First-principles data

| Crystal | Symmetry | Method | Remark | Computed band-gap energy [eV] |
|---|---|---|---|---|
| K3TbY2S6 (potassium terbium yttrium sulfide) | #12 | DFT-HSE06 | 4f levels left out | 3.25 |